Formula & Symmetry & Case & Functional & Remark & Result \\
\hline
YPt2InSb & P4/nmm & - & PBEsol & doubtful & c-axis length 9.834 Å \\
Rb2FBr & No. 127 & -1% uniaxial strain along [100] & PBE & - & c-axis length 3.940 Å; D_calc 3.488 g/cm³; average nearest-neighbour interatomic distance 2.960 Å; shortest F nearest-neighbour distance 2.752 Å; longest F bond length in the first coordination shell 2.752 Å; average transverse strain 0.138 % \\